Calculated properties

crystal; symmetry; theory; calculated band gap [eV]; observed
Tl2SiSe3; P-1; HSE06; 2.0; Tl2SiSe3 (phase not stated): band gap 2.1 eV
ZnBeO2; Pna21; HSE06; 4.8; -